Computed values

## amorphous HfO<sub>2</sub> bearing F, in a rearranged configuration, recoil ejection of HfF from the surface, kick along the outward normal to the group HfF as a whole, which has 2 Hf-O and 3 Hf-F bonds to the surface and whose Hf lies 1.90 Å below the highest atom, 1.19 nm² cell at 0 K
PBEsol on r²SCAN geometries results
remark: not checked against measurements; a learned potential made the glass
frozen-atom removal energy (to take neutral HfF far away with every atom frozen): 19.75 eV